Task: estimate the r2SCAN with spin-orbit coupling result for CoGeTe (Pbca) (temperature: 600, doping: 21).
Answer: electron conductivity effective mass at n = 10²¹ cm⁻³ and 600 K 1.08 m₀, n-type PF_max (600 K, τ = 10 fs) 16.4 μW/(cm K²), best-axis power factor S²σ at optimal electron doping at 600 K for a relaxation time of 10 fs 25.7 μW/(cm K²), inertial (conductivity) effective mass at 10²¹ holes/cm³ and 600 K 1.53 m₀, maximum p-type power factor at 600 K (τ = 10 fs) 20.1 μW/(cm K²) and doping-optimized p-type power factor along the most favorable axis at 600 K for a 10 fs scattering time 28.5 μW/(cm K²)

Q: What does DFT-r2SCAN give for Al2Si (P63/mmc)?
A: The magnetization M is 0.00 Bohr magnetons per atom.

Task: estimate the Boltzmann equation in r2SCAN result for Ag2BaSe4Sn (I222) (temperature: 300).
Answer: mean ratio of phonon line width to phonon frequency at 300 K (DFT-BTE, r2SCAN) 9.04 %

Q: What does DFT-r2SCAN give for Be6O8Si (I-42m) (temperature: 300)?
A: The max. principal κL (300 K, BTE, r2SCAN) is 103.16 W/(m K), the κL (avg., isotopically pure, 300 K, r2SCAN-BTE) is 102.14 W/(m K), the fractional four-phonon contribution to the inverse lifetime of heat-carrying phonons at 300 K from Boltzmann transport theory at the r2SCAN level is 2.0 %, the mean free path above which phonons carry half of the heat at 300 K (Boltzmann transport, r²SCAN) is 98.2 nm, the a-axis lattice thermal conductivity at 300 K (r2SCAN, phonon BTE) is 103.16 W/(m K) and the κph(300 K) parallel to b from the Peierls–Boltzmann equation at the r²SCAN level is 103.16 W/(m K).